DFT (r2SCAN) gives triclinic Zr48Si15As (P1) a bulk modulus B0 of 117 GPa. r²SCAN+rVV10 predicts that TiN has a shear modulus of 206 GPa and a modulus of elasticity of 503 GPa. Experiment gives it a shear modulus of 192 GPa (cubic) and a Young's modulus of 450 GPa (298 K). r²SCAN+rVV10 predicts that cubic TiNbRu2 (Fm-3m) has a mass per unit volume of 9.50 g/cm^3, an energy above the convex hull of competing phases of 43 meV atom⁻¹, a crystal binding energy relative to isolated atoms of 6.80 eV atom⁻¹ and a DOS at the Fermi level of 0.82 per eV per atom. DFT (r2SCAN) gives C-type Lu2O3 a mass per unit volume of 9.51 g/cm^3 and a crystal binding energy relative to isolated atoms of 7.30 eV atom⁻¹. In experiments on it, the density is 9.41 g/cm³ (cubic, 298 K). DFT (r2SCAN) predicts that tetragonal YCoPO (P4/nmm) (remark: the magnetic order is undecided) has a largest atom-resolved magnetic moment of 0.59 μ_B, a saturation magnetisation μ_0M_s of 0.11 T, an absolute spin polarisation at the Fermi level of 36 % and an energetic preference for ferromagnetism over the lowest-lying alternative ordering of 0.0 meV per magnetic atom. r²SCAN+rVV10 predicts that zinc-blende CdSe has a mass per unit volume of 5.59 g/cm^3, an energy above the convex hull of competing phases of -379 meV atom⁻¹ and a crystal binding energy relative to isolated atoms of 2.73 eV atom⁻¹. Measurements on CdSe (F-43m) find a density of 5.66 g/cm³ (zinc blende). Measurements on CdSe (P63mc) find a cohesive energy of 108.8 kcal/mol (atomization energy per formula unit). the Wannier-Mott model (on r²SCAN's masses and permittivity) predicts that BaLu2Te4 (Pnma) (remark: by the Wannier-Mott model) has a calculated exciton binding energy Eb accounted for in the optical band gap of 0.05 eV. r²SCAN+rVV10 gives orthorhombic RbGdCdSe3 (Cmcm) a mass per unit volume of 5.48 g/cm^3, an energy above the convex hull of competing phases of 16 meV atom⁻¹ and a crystal binding energy relative to isolated atoms of 3.98 eV atom⁻¹. hybrid DFT (HSE06) gives Cu2ZnSiSeS3 (Cm) a calculated min. direct gap of 2.28 eV and a calculated band-gap energy (incl. SOC) of 2.27 eV. DFT (r2SCAN) gives tetragonal VFe4Co (P4/mmm) a mass per unit volume of 7.78 g/cm^3, an energy above the convex hull of competing phases of 20 meV atom⁻¹, a crystal binding energy relative to isolated atoms of 4.81 eV atom⁻¹ and a DOS at the Fermi level of 0.50 per eV per atom. the study of doping limits (r²SCAN, against HSE06's band edges) gives alpha-BaZn2As2 (Pnma) an n-type pinning energy below the CBM of 0.00 eV, a p-type Fermi level limit above Ev of -0.90 eV and a doping limit (lesser of n-type and p-type) of -0.90 eV. DFT (r2SCAN) gives the (100) surface of Ca3AlAs3 (Pnma) an ionization potential of 3.53 eV. r²SCAN+U predicts that monoclinic Y7Cu16FeO32 (C2) has a mass per unit volume of 6.11 g/cm^3 and an energy above the convex hull of competing phases of 20 meV atom⁻¹. DFT (r2SCAN) predicts that rhombohedral Zr4Ta2C5 (R-3m) has an average volume per atom of 13.3 Å3/atom. DFT (r2SCAN) gives the (170) surface of DyNiGa2 (Cmcm) (no spin) a work function of 3.33 eV. revTPSS gives interstitial B (B_i) in hexagonal TaRu3 (P-6m2) a binding energy of a single interstitial B atom of -0.04 eV, a volume occupied by a single inserted B atom of 8.1 Å3 and a total magnetic moment of the cell with one extra B atom relative to the pristine cell of 0.00 μ_B.